First-principles data

According to ωB97X-D3(BJ), gaseous W(NH2NH)(OH)F4 has a molecular dipole moment of 6.74 D.
According to DFT-r2SCAN, interstitial Ir in organosilicate glass (SiCOH) with a CH3/Si ratio of 2/3 (Fermi level at mid-gap) (remark: not checked against measurements; the glass is a bond-switching model) has a q of the most stable charge state of 0.00 e.
According to DFT-r2SCAN, interstitial N at the coincidence interface of tetragonal MoSi2(110) with N-terminated wurtzite AlN(000-1) (most stable interstitial site, one solute atom per 0.71 nm², matched at 4:9 surface cells, rotated by 0.1°, AlN strained by -2.8% and -3.1%) (remark: not checked against measurements; an idealized interface, with no sites tried inside the AlN) has a ΔE_seg (bulk interstitial reference in MoSi2, negative = segregation favored) of -3.91 eV.
According to RPBE on r²SCAN+rVV10 geometries, lone ruthenium atom on a free-standing one-layer 1T-HfSe2 membrane with two Se vacancies, one in each face and as near each other as possible (remark: the same calculation in r2SCAN+rVV10 missed its lab check; the empty opening is metastable) has a −ΔE_ads at the most stable site, relative to the free atom of 5.90 eV, a ΔE_TS for atom permeation, referenced to the gas-phase atom of -4.66 eV, an energy at the most stable site relative to an adatom on the pristine sheet of -2.03 eV and an energy difference between the penetration transition state and an adatom on the pristine sheet, positive if the transition state is higher of -0.79 eV.
According to r²SCAN+rVV10, the reaction Si-O + HF → Si-F + H-O of one molecule with one Si-O bond in densified SiO2 glass (at one 1.65 Å bond picked for a low transition state, with the attacked Si bonded to 4 O, and the leaving O to 2 Si at an angle of 123° to the bond, with the molecule beside it, before it reacts) (remark: the glass is a bond-switching model) has an interatomic distance from the attacked Si center to the leaving-group O of 1.65 Å, a d(Si–F) between the attacked atom and the F from the molecule of 3.26 Å, an internuclear distance r from the transferred H to the F of the attacking molecule of 0.96 Å and an O(leaving)–H(transferred) distance of 2.91 Å.
According to PBE0-D3(BJ)/SMD//B3LYP-D4 with 12 explicit outer waters, the aqueous-phase conversion of [CoF5(H2O)]²⁻ to [CoF6]³⁻ by uptake of F⁻ and loss of H2O (remark: the same calculation in ωB97M-V/SMD missed its lab check; the method's mean absolute error on like measurements is 2.2 log units; a species may have a lower form) has a decadic logarithm of the complexation constant at 25 °C of -4.6.
According to r²SCAN+rVV10//rev-vdW-DF2, CH2C adsorbed on the Si-terminated (10-11) surface of hexagonal MoSi2 (remark: the same calculation in rev-vdW-DF2 missed its lab check) has a formation energy referenced to gas-phase CH4 and H2 of 2.15 eV.
According to r²SCAN ΔSCF, a Ti atom (bonded to 5 N at 1.98 to 2.12 Å; in the electrode's outer plane against the amorphous SiO2) in a stack of HfO2/SiO2 (both amorphous) between (001)-oriented TiN electrodes with O added at an areal density of 1.7 nm⁻² (remark: atoms' shifts narrowly missed their lab check; one small model of the interface) has a Ti 2p3/2 BE (vs. E_F, calibrated to one measured line) of 455.31 eV and a Ti 2p CLS vs. mean BE inside the electrode of 0.19 eV.
According to ωB97M-V//r²SCAN+rVV10, CHF3 adsorbed on hydroxylated α-Al2O3(0001), with 15.3 bridging OH per nm² (coverage 0.73 per nm², intact) (remark: not checked against measurements) has a ΔE_ads (negative means binding) of -0.42 eV.
At the r²SCAN+rVV10 level, a top Sr atom (originally bonded to 7 F) on SrF2(111) (1.29 nm² cell) shows a Bader charge of the Sr atom of 1.72 e and a shortest bond distance from the Sr atom to the surface of 2.47 Å.
At the a collision-limit estimate on ωB97M-V//PBE0-D3(BJ) level, the gas-phase reaction Pt(MeCp)Me3 → PtMe3 + MeCp (remark: not checked against measurements) shows an upper-bound log10 k(p→∞) at 200 °C, with k in s⁻¹ of -12.4, an upper-bound log10 k(p→∞) at 300 °C, with k in s⁻¹ of -6.6 and an upper-bound log10 k(p→∞) at 400 °C, with k in s⁻¹ of -2.5.
At the ωB97X-D3(BJ) level, the gas-phase oxidative addition IrCp(CO) + Si2H6 → Ir(SiH3)2Cp(CO) shows a q(Ir) (Hirshfeld, reactant 1) of 0.03 e, a reactive silicon–silicon bond length in the second reactant of 2.33 Å, a MBO of the reacting Si–Si bond in reactant 2 of 0.95 and a net atomic charge of the reacting Si in reactant 2 by Hirshfeld partitioning of 0.2 e.